Simulation summary

According to harmonic transition-state theory on RPBE//rev-vdW-DF2, the dissociation of adsorbed Mo(CH₂CHCHCH₂)₂ into adsorbed Mo(CH₂CHCHCH₂)(CH₂CHCCH₂) and H on Mo(110) has a log10 k_f(200 °C) in s⁻¹ of 7.5, a log10 k_f(300 °C) in s⁻¹ of 8.5, a log10 k_f(400 °C) in s⁻¹ of 9.2 and a log10(k_rev/s⁻¹) at 300 °C, per site at unit coverages of 6.0. At the harmonic transition-state theory on r²SCAN+rVV10//rev-vdW-DF2 level, the reaction Rh(C2H4)2(acac)* → Rh(CH3C(O)CHC(CH2)O)(C2H4)2* + H* on Rh(111) precovered with 5.1 C2H5 per nm² (1.57 nm² cell, acac: acetylacetonate) (remark: the same calculation in rev-vdW-DF2 missed its lab check on clean surfaces' barriers; the barrier may be too high, as the path starts above the reactants' lowest state; the slab's lower magnetic state isn't used; may be too fast, as any rise to the separated fragments isn't counted) shows a log10 k_f(200 °C) in s⁻¹ of -0.4, a log10 k_f(300 °C) in s⁻¹ of 1.7, a log10 k_f(400 °C) in s⁻¹ of 3.3 and a log10(reaction probability per collision from the gas) at 300 °C, site blocking by the layer ignored of -9.6. At the harmonic transition-state theory on r²SCAN+rVV10//rev-vdW-DF2 level, cyclo[C(CF₃)CHC(CF₃)OSiO]* ring-opening to SiOC(CF₃)(CHC(CF₃)(O))* over Ir(111) (remark: the same calculation in rev-vdW-DF2 missed its lab check on barriers) shows a log10 k_f(200 °C) in s⁻¹ of 7.4, a log10 k_f(300 °C) in s⁻¹ of 8.3, a log10 k_f(400 °C) in s⁻¹ of 8.9 and a base-10 logarithm of the reverse reaction rate constant in s⁻¹ at 300 °C of 9.6. At the harmonic transition-state theory on rev-vdW-DF2 level, the dissociation of adsorbed NH₃ into adsorbed NH₂ and H on PF₃-precovered Ru(0001) (2.9 PF₃ per nm²) (1.02 nm² of surface per periodic cell) (remark: this method missed its lab check on clean surfaces' barriers) shows a log10 k_f(200 °C) in s⁻¹ of 0.7, a log10 k_f(300 °C) in s⁻¹ of 2.8, a log10 k_f(400 °C) in s⁻¹ of 4.2 and a log10(k_rev/s⁻¹) at 300 °C, per site at unit coverages of 2.0.